First-principles data

FeOTe in Cmmm was studied in DFT-r2SCAN, where its DOS at the Fermi level equals 0.51 per eV per atom. Within DFT-r2SCAN, CoUP2 in #129 is found to have a DOS at the Fermi level of 0.60 per eV per atom. Within DFT-r2SCAN, Sc8AsP3Se4 in #166 is found to have a DOS at the Fermi level of 0.41 per eV per atom. Within DFT-r2SCAN, SnGa8In6 in #148 is found to have a DOS at the Fermi level of 0.40 per eV per atom.